rev-vdW-DF2 predicts that an ordered monolayer of the sulfonic acid C6H6O3S (R-SO3H → RSO3* + ½ H2, R = phenyl) on clean cobalt (0001) surface (3.17 molecules per nm², 1 per cell) (remark: not checked against measurements; uncertain by about 0.2 μB) has a change in the ferromagnetic slab's spin moment on coating of 0.1 μB per molecule.
BEEF-vdW on rev-vdW-DF2 geometries gives an ordered monolayer of the carboxylic acid C5H10O2 (R-COOH → RCOO* + ½ H2, R = butyl) on clean nickel (111) surface (4.81 molecules per nm², 1 per cell) (remark: not checked against measurements; uncertain by about 0.2 μB) a change in the ferromagnetic slab's spin moment on coating of 0.2 μB per molecule.